When an ordered monolayer of the carboxylic acid C12H22O2 (R-COOH → RCOO* + ½ H2, R = undec-10-enyl) on bare Co(0001) substrate (molecules packed at 3.81 per nm², 1 to a cell) is calculated with r2SCAN+rVV10 on rev-vdW-DF2 geometries (remark: this kind of calculation missed its lab check; such changes were mostly too negative), the WF shift vs. uncoated substrate is -1.18 eV. When an ordered monolayer of the amine C6H7N (R-NH2 → RNH2*, R = phenyl) on bare Ta(110) (5.21 molecules per nm², 2 per cell) is calculated with r2SCAN+rVV10 on rev-vdW-DF2 geometries (remark: this kind of calculation missed its lab check; such changes were mostly too negative; not every molecule is bonded to the surface), the WF shift vs. uncoated substrate is -1.54 eV. We ran optB88-vdW on rev-vdW-DF2 geometries on an ordered monolayer of the carboxylic acid C7H5F9O2 (R-COOH → RCOO* + ½ H2, R = 1H,1H,2H,2H-perfluorohexyl) on bare Ni(111) substrate (molecules packed at 2.75 per nm², 1 to a cell) (remark: this kind of calculation missed its lab check; such changes were mostly too negative; noisy by about 0.05 eV) and found that its WF shift vs. uncoated substrate is -0.46 eV. When an ordered monolayer of the phosphonic acid C4H11O3P (R-PO(OH)2 → RPO3H* + H*, R = butyl, H* on a surface anion) on unfunctionalized RuO$_{2}$(110) (molecules packed at 3.4 per nm², 2 to a cell) is calculated with r2SCAN+rVV10 on rev-vdW-DF2 geometries (remark: this kind of calculation missed its lab check; r2SCAN+rVV10's magnetism here may be an artefact; such changes were mostly too negative; a proton has passed between the heads, so the equation gives their average form; without spin, though the layer may be magnetic), the WF shift vs. uncoated substrate is -0.48 eV. We ran optB88-vdW on rev-vdW-DF2 geometries on an ordered monolayer of the amine C18H39N (R-NH2 → RNH2*, R = octadecyl) on bare Ir(111) substrate (molecules packed at 5.24 per nm², 1 to a cell) (remark: this kind of calculation missed its lab check; such changes were mostly too negative; noisy by about 0.05 eV) and found that its WF shift vs. uncoated substrate is -3.66 eV. We ran BEEF-vdW on rev-vdW-DF2 geometries on an ordered monolayer of the phosphonic acid C6H6F9O3P (R-PO(OH)2 → RPO3H* + ½ H2, R = 1H,1H,2H,2H-perfluorohexyl) on bare Au(111) substrate (molecules packed at 2.29 per nm², 1 to a cell) (remark: this kind of calculation missed its lab check; such changes were mostly too negative; without the herringbone reconstruction) and found that its WF shift vs. uncoated substrate is 0.82 eV. When an ordered monolayer of the carboxylic acid C19H38O2 (R-COOH → RCOO* + ½ H2, R = octadecyl) on uncoated W$_{2}$N(001) in the tetragonal β-Mo$_{2}$N structure type (molecules packed at 5.46 per nm², 1 to a cell) is calculated with rev-vdW-DF2 (remark: this kind of calculation missed its lab check; such changes were mostly too negative), the WF shift vs. uncoated substrate is -1.57 eV. We ran BEEF-vdW on rev-vdW-DF2 geometries on an ordered monolayer of the phosphonic acid C6H2F5O3P (R-PO(OH)2 → RPO3H* + ½ H2, R = pentafluorophenyl) on bare Rh(111) substrate (molecules packed at 3.22 per nm², 2 to a cell) (remark: this kind of calculation missed its lab check; such changes were mostly too negative) and found that its WF shift vs. uncoated substrate is -0.22 eV. When an ordered monolayer of the amine C18H39N (R-NH2 → RNH2*, R = octadecyl) on bare Cu(110) (4.46 molecules per nm², 2 per cell) is calculated with rev-vdW-DF2 (remark: this kind of calculation missed its lab check; such changes were mostly too negative; a thicker slab binds a little more weakly), the WF shift vs. uncoated substrate is -2.52 eV. When an ordered monolayer of the thiol C11H25NS (R-SH → RS* + ½ H2, R = 11-aminoundecyl) on unfunctionalized RuAl(110) (molecules packed at 3.19 per nm², 2 to a cell) is calculated with optB88-vdW on rev-vdW-DF2 geometries (remark: this kind of calculation missed its lab check; r2SCAN+rVV10's magnetism here may be an artefact; such changes were mostly too negative; noisy by about 0.05 eV), the WF shift vs. uncoated substrate is -0.97 eV. When an ordered monolayer of the carboxylic acid C8H8O2 (R-COOH → RCOO* + H*, R = benzyl, H* on a surface anion) on pristine (001) facet of monoclinic-phase HfO$_{2}$ (molecules packed at 3.79 per nm², 2 to a cell) is calculated with rev-vdW-DF2 (remark: this kind of calculation missed its lab check; such changes were mostly too negative; the surface may rebuild to a lower form; includes a rearrangement of the surface), the vacuum level shift ΔE$_{vac}$ on coating, excluding band bending is -1.63 eV. When an ordered monolayer of the alcohol C4H10O (R-OH → RO* + H*, R = butyl, H* on a surface anion) on adsorbate-free rutile-type SnO$_{2}$(110) (molecules packed at 3.11 per nm², 2 to a cell) is calculated with optB88-vdW on rev-vdW-DF2 geometries (remark: this kind of calculation missed its lab check; sensitive to the slab's thickness; such changes were mostly too negative), the vacuum level shift ΔE$_{vac}$ on coating, excluding band bending is -1.27 eV. When an ordered monolayer of the amine C10H6F17N (R-NH2 → RNH2*, R = 1H,1H,2H,2H-perfluorodecyl) on bare Al(111) substrate (molecules packed at 2.9 per nm², 1 to a cell) is calculated with BEEF-vdW on rev-vdW-DF2 geometries (remark: this kind of calculation missed its lab check; such changes were mostly too negative; a thicker slab binds a little more weakly), the WF shift vs. uncoated substrate is -1.20 eV. When an ordered monolayer of the carboxylic acid C13H26O2 (R-COOH → RCOO* + H*, R = dodecyl, H* on a surface anion) on unfunctionalized GaN(10-10) (molecules packed at 3.04 per nm², 1 to a cell) is calculated with BEEF-vdW on rev-vdW-DF2 geometries (remark: this kind of calculation missed its lab check; such changes were mostly too negative), the vacuum level shift ΔE$_{vac}$ on coating, excluding band bending is -1.17 eV. When an ordered monolayer of the aminosilane C16H34F3NSi (O-H* + R-SiMe2(NMe2) → O-SiMe2R* + HNMe2, R = 12,12,12-trifluorododecyl) on OH-terminated 4H-SiC(0001), one OH per outermost Si atom (molecules packed at 2.44 per nm², 1 to a cell) is calculated with r2SCAN+rVV10 on rev-vdW-DF2 geometries (remark: this kind of calculation missed its lab check; on the hexagonally stacked one of this polytype's two terraces; such changes were mostly too negative; the uncoated slab has two close forms, which differ in work function), the vacuum level shift ΔE$_{vac}$ on coating, excluding band bending is 0.52 eV. We ran r2SCAN+rVV10 on rev-vdW-DF2 geometries on an ordered monolayer of the aminosilane C10H16F9NSi (O-H* + R-SiMe2(NMe2) → O-SiMe2R* + HNMe2, R = 1H,1H,2H,2H-perfluorohexyl) on β-Si3N4(0001) with 6.0 OH and 6.0 NH per nm² (2 molecules per nm², 1 per cell) (remark: this kind of calculation missed its lab check; such changes were mostly too negative) and found that its vacuum level shift ΔE$_{vac}$ on coating, excluding band bending is -0.38 eV. When an ordered monolayer of the phosphonic acid C18H39O3P (R-PO(OH)2 → RPO3H* + ½ H2, R = octadecyl) on bare ZrN(100) (3.18 molecules per nm², 1 per cell) is calculated with BEEF-vdW on rev-vdW-DF2 geometries (remark: this kind of calculation missed its lab check; such changes were mostly too negative), the WF shift vs. uncoated substrate is 0.22 eV. When an ordered monolayer of the thiol C8H18S (R-SH → RS* + ½ H2, R = octyl) on unfunctionalized TiC(100) (molecules packed at 4.29 per nm², 2 to a cell) is calculated with rev-vdW-DF2 (remark: this kind of calculation missed its lab check; such changes were mostly too negative), the WF shift vs. uncoated substrate is -0.83 eV. We ran optB88-vdW on rev-vdW-DF2 geometries on an ordered monolayer of the phosphonic acid C12H27O3P (R-PO(OH)2 → RPO3H* + ½ H2, R = dodecyl) on bare Ru(0001) (3.97 molecules per nm², 1 per cell) (remark: this kind of calculation missed its lab check; such changes were mostly too negative; noisy by about 0.05 eV) and found that its WF shift vs. uncoated substrate is -2.54 eV. We ran BEEF-vdW on rev-vdW-DF2 geometries on an ordered monolayer of the alcohol C18H38O (R-OH → RO* + H*, R = octadecyl, H* on a surface anion) on unfunctionalized AlN(10-10) (molecules packed at 3.24 per nm², 1 to a cell) (remark: this kind of calculation missed its lab check; such changes were mostly too negative) and found that its vacuum level shift ΔE$_{vac}$ on coating, excluding band bending is 0.05 eV. We ran BEEF-vdW on rev-vdW-DF2 geometries on an ordered monolayer of the alcohol C12H26O (R-OH → RO* + ½ H2, R = dodecyl) on unfunctionalized TiN(100) (molecules packed at 3.2 per nm², 2 to a cell) (remark: this kind of calculation missed its lab check; such changes were mostly too negative) and found that its WF shift vs. uncoated substrate is 0.20 eV. We ran r2SCAN+rVV10 on rev-vdW-DF2 geometries on an ordered monolayer of the sulfonic acid C10H5F17O3S (R-SO3H → RSO3* + ½ H2, R = 1H,1H,2H,2H-perfluorodecyl) on bare Ag(111) substrate (molecules packed at 2.32 per nm², 1 to a cell) (remark: this kind of calculation missed its lab check; such changes were mostly too negative) and found that its WF shift vs. uncoated substrate is 0.84 eV. When an ordered monolayer of the thiol C11H24OS (R-SH → RS* + H*, R = 11-hydroxyundecyl, H* on a surface anion) on adsorbate-free rutile-type TiO$_{2}$(110) (molecules packed at 5.23 per nm², 2 to a cell) is calculated with BEEF-vdW on rev-vdW-DF2 geometries (remark: this kind of calculation missed its lab check; sensitive to the slab's thickness; such changes were mostly too negative; not every molecule is bonded to the surface; protons moved, so the layer isn't quite the equation's product), the vacuum level shift ΔE$_{vac}$ on coating, excluding band bending is 0.95 eV. We ran rev-vdW-DF2 on an ordered monolayer of the phosphonic acid C7H9O3P (R-PO(OH)2 → RPO3H* + ½ H2, R = benzyl) on unfunctionalized NiAl(110) (molecules packed at 4.33 per nm², 2 to a cell) (remark: this kind of calculation missed its lab check; such changes were mostly too negative) and found that its WF shift vs. uncoated substrate is -1.66 eV. When an ordered monolayer of the alkyne C6H10 (R-C≡CH → RCC* + ½ H2, R = butyl) on bare Pt(111) substrate (molecules packed at 3.75 per nm², 1 to a cell) is calculated with BEEF-vdW on rev-vdW-DF2 geometries (remark: this kind of calculation missed its lab check; such changes were mostly too negative), the WF shift vs. uncoated substrate is -2.17 eV. When an ordered monolayer of the alcohol C18H38O (R-OH → RO* + H*, R = octadecyl, H* on a surface anion) on bare MgO(100) (4.55 molecules per nm², 2 per cell) is calculated with r2SCAN+rVV10 on rev-vdW-DF2 geometries (remark: this kind of calculation missed its lab check; such changes were mostly too negative; protons moved, so the layer isn't quite the equation's product), the vacuum level shift ΔE$_{vac}$ on coating, excluding band bending is 0.08 eV.